Calculated properties

r2SCAN shifted to the HSE06 gap run on Na3PdRh3S8 (R-3m) finished: computed onset above band gap = 0.04 eV, onset of direct absorption at 10 per μm = 1.84 eV, direct absorption at 589 nm = 11 per μm, efficiency of an ideal solar cell 0.5 μm thick by direct absorption = 30.7 %
r2SCAN+rVV10 shifted to the HSE06 gap run on AgCuI2 (Pmn21) finished: computed onset above band gap = 0.04 eV, onset of direct absorption at 10 per μm = 3.94 eV, direct absorption at 589 nm = 0.00 per μm, efficiency of an ideal solar cell 0.5 μm thick by direct absorption = 12.6 %
r2SCAN shifted to the HSE06 gap run on Pr2Ta3O8Se2 (Pnnm) (remark: 4f levels left out) finished: computed onset above band gap = 0.36 eV, onset of direct absorption at 10 per μm = 3.16 eV, direct absorption at 589 nm = 0.43 per μm, efficiency of an ideal solar cell 0.5 μm thick by direct absorption = 13.2 %
r2SCAN+rVV10 shifted to the HSE06 gap run on Cs2GeTeS2 (C2/m) finished: computed onset above band gap = 0.34 eV, onset of direct absorption at 10 per μm = 3.54 eV, direct absorption at 589 nm = 0.00 per μm, efficiency of an ideal solar cell 0.5 μm thick by direct absorption = 6.1 %
r2SCAN+rVV10 shifted to the HSE06 gap run on C15H9BrN2O (P-1) finished: computed onset above band gap = 0.05 eV, onset of direct absorption at 10 per μm = 3.07 eV, direct absorption at 589 nm = 0.00 per μm, efficiency of an ideal solar cell 0.5 μm thick by direct absorption = 4.5 %
r2SCAN+rVV10 shifted to the HSE06 gap run on CsAgMgTe2 (I-4m2) finished: computed onset above band gap = 0.07 eV, onset of direct absorption at 10 per μm = 3.45 eV, direct absorption at 589 nm = 0.00 per μm, efficiency of an ideal solar cell 0.5 μm thick by direct absorption = 9.7 %
r2SCAN shifted to the HSE06 gap run on BeZnSi2P4 (I-4) finished: computed onset above band gap = 0.97 eV, onset of direct absorption at 10 per μm = 3.59 eV, direct absorption at 589 nm = 0.069 per μm, efficiency of an ideal solar cell 0.5 μm thick by direct absorption = 6.7 %
r2SCAN+rVV10 shifted to the HSE06 gap run on Cs2NaTlSb2 (Ibam) finished: computed onset above band gap = 0.46 eV, onset of direct absorption at 10 per μm = 1.61 eV, direct absorption at 589 nm = 35 per μm, efficiency of an ideal solar cell 0.5 μm thick by direct absorption = 15.6 %
r2SCAN+rVV10 shifted to the HSE06 gap run on HgSbI (C2/m) finished: computed onset above band gap = 0.44 eV, onset of direct absorption at 10 per μm = 2.07 eV, direct absorption at 589 nm = 11 per μm, efficiency of an ideal solar cell 0.5 μm thick by direct absorption = 19.5 %
r2SCAN shifted to the HSE06 gap run on MgRuF6 (P-31c) finished: computed onset above band gap = 0.08 eV, onset of direct absorption at 10 per μm = 4.11 eV, direct absorption at 589 nm = 0.00 per μm, efficiency of an ideal solar cell 0.5 μm thick by direct absorption = 4.7 %
r2SCAN+U shifted to the HSE06 gap run on Y2MnCrO6 (P21/c) finished: computed onset above band gap = 0.03 eV, onset of direct absorption at 10 per μm = 2.74 eV, direct absorption at 589 nm = 0.00 per μm, efficiency of an ideal solar cell 0.5 μm thick by direct absorption = 8.2 %
r2SCAN shifted to the HSE06 gap run on Hg2GeO4 (Fddd) finished: computed onset above band gap = 0.37 eV, onset of direct absorption at 10 per μm = 3.96 eV, direct absorption at 589 nm = 0.00 per μm, efficiency of an ideal solar cell 0.5 μm thick by direct absorption = 5.6 %
r2SCAN+U shifted to the HSE06 gap run on FeCrV4O12 (C2) finished: computed onset above band gap = 0.05 eV, onset of direct absorption at 10 per μm = 2.73 eV, direct absorption at 589 nm = 0.00 per μm, efficiency of an ideal solar cell 0.5 μm thick by direct absorption = 13.2 %
r2SCAN+rVV10 shifted to the HSE06 gap run on InSb2S4F (C2/m) finished: computed onset above band gap = 0.09 eV, onset of direct absorption at 10 per μm = 2.54 eV, direct absorption at 589 nm = 1.3 per μm, efficiency of an ideal solar cell 0.5 μm thick by direct absorption = 20.1 %
r2SCAN+U+rVV10 shifted to the HSE06 gap run on RbSnVCl6 (P312) finished: computed onset above band gap = 0.02 eV, onset of direct absorption at 10 per μm = 1.88 eV, efficiency of an ideal solar cell 0.5 μm thick by direct absorption = 20.1 %
r2SCAN+rVV10 shifted to the HSE06 gap run on C38H8F20Mo2N2O8 (P-1) finished: computed onset above band gap = 0.03 eV, onset of direct absorption at 10 per μm = 2.29 eV, direct absorption at 589 nm = 0.00 per μm, efficiency of an ideal solar cell 0.5 μm thick by direct absorption = 16.4 %
r2SCAN+U shifted to the HSE06 gap run on Bi17W3O34 (P1) finished: computed onset above band gap = 1.13 eV, onset of direct absorption at 10 per μm = 3.25 eV, direct absorption at 589 nm = 0.72 per μm, efficiency of an ideal solar cell 0.5 μm thick by direct absorption = 13.8 %
r2SCAN+rVV10 shifted to the HSE06 gap run on InSnF3 (P21/m) finished: computed onset above band gap = 0.34 eV, onset of direct absorption at 10 per μm = 2.64 eV, direct absorption at 589 nm = 0.00 per μm, efficiency of an ideal solar cell 0.5 μm thick by direct absorption = 9.9 %
r2SCAN shifted to the HSE06 gap run on CaCuCrSe3 (P21/m) finished: computed onset above band gap = 0.43 eV, onset of direct absorption at 10 per μm = 2.08 eV, direct absorption at 589 nm = 11 per μm, efficiency of an ideal solar cell 0.5 μm thick by direct absorption = 20.3 %
r2SCAN shifted to the HSE06 gap run on K3CePu2O9 (Cm) finished: computed onset above band gap = 0.01 eV, onset of direct absorption at 10 per μm = 2.18 eV, direct absorption at 589 nm = 0.00 per μm, efficiency of an ideal solar cell 0.5 μm thick by direct absorption = 19.2 %
r2SCAN+rVV10 shifted to the HSE06 gap run on GaGeI (Cmcm) finished: computed onset above band gap = 0.08 eV, onset of direct absorption at 10 per μm = 1.70 eV, direct absorption at 589 nm = 14 per μm, efficiency of an ideal solar cell 0.5 μm thick by direct absorption = 26.3 %
r2SCAN shifted to the HSE06 gap run on Sr2ZnRhO6 (R-3) finished: computed onset above band gap = 0.15 eV, onset of direct absorption at 10 per μm = 1.53 eV, direct absorption at 589 nm = 41 per μm, efficiency of an ideal solar cell 0.5 μm thick by direct absorption = 29.3 %
r2SCAN+rVV10 shifted to the HSE06 gap run on AgInSiSe4 (I-4) finished: computed onset above band gap = 0.14 eV, onset of direct absorption at 10 per μm = 3.14 eV, direct absorption at 589 nm = 0.00 per μm, efficiency of an ideal solar cell 0.5 μm thick by direct absorption = 11.3 %
r2SCAN+rVV10 shifted to the HSE06 gap run on Rb2PdSb2 (Cmcm) finished: computed onset above band gap = 0.29 eV, onset of direct absorption at 10 per μm = 1.63 eV, direct absorption at 589 nm = 54 per μm, efficiency of an ideal solar cell 0.5 μm thick by direct absorption = 23.9 %
r2SCAN shifted to the HSE06 gap run on Pb2CuNpO8 (C2/m) finished: computed onset above band gap = 0.08 eV, onset of direct absorption at 10 per μm = 2.27 eV, direct absorption at 589 nm = 0.00 per μm, efficiency of an ideal solar cell 0.5 μm thick by direct absorption = 18.1 %
r2SCAN+rVV10 shifted to the HSE06 gap run on GeSiSe3 (C2/m) finished: computed onset above band gap = 0.89 eV, onset of direct absorption at 10 per μm = 3.13 eV, direct absorption at 589 nm = 0.33 per μm, efficiency of an ideal solar cell 0.5 μm thick by direct absorption = 10.8 %
r2SCAN shifted to the HSE06 gap run on Na3Bi2InS6 (C2/m) finished: computed onset above band gap = 0.52 eV, onset of direct absorption at 10 per μm = 3.29 eV, direct absorption at 589 nm = 0.00 per μm, efficiency of an ideal solar cell 0.5 μm thick by direct absorption = 4.7 %
r2SCAN+U shifted to the HSE06 gap run on FeRuO4 (P21/c) finished: computed onset above band gap = 0.17 eV, onset of direct absorption at 10 per μm = 1.79 eV, direct absorption at 589 nm = 27 per μm, efficiency of an ideal solar cell 0.5 μm thick by direct absorption = 27.1 %
r2SCAN shifted to the HSE06 gap run on PbVSbO6 (P312) finished: computed onset above band gap = 0.69 eV, onset of direct absorption at 10 per μm = 2.64 eV, direct absorption at 589 nm = 0.30 per μm, efficiency of an ideal solar cell 0.5 μm thick by direct absorption = 15.1 %
r2SCAN+rVV10 shifted to the HSE06 gap run on Tl4CeTe4 (C2/m) finished: computed onset above band gap = 0.48 eV, onset of direct absorption at 10 per μm = 1.82 eV, direct absorption at 589 nm = 22 per μm, efficiency of an ideal solar cell 0.5 μm thick by direct absorption = 18.0 %
r2SCAN+rVV10 shifted to the HSE06 gap run on SrLaAgTeSe2 (Cmcm) finished: computed onset above band gap = 0.62 eV, onset of direct absorption at 10 per μm = 3.19 eV, direct absorption at 589 nm = 0.074 per μm, efficiency of an ideal solar cell 0.5 μm thick by direct absorption = 10.9 %
r2SCAN shifted to the HSE06 gap run on NaP (P212121) finished: computed onset above band gap = 0.05 eV, onset of direct absorption at 10 per μm = 2.27 eV, direct absorption at 589 nm = 5.2 per μm, efficiency of an ideal solar cell 0.5 μm thick by direct absorption = 28.6 %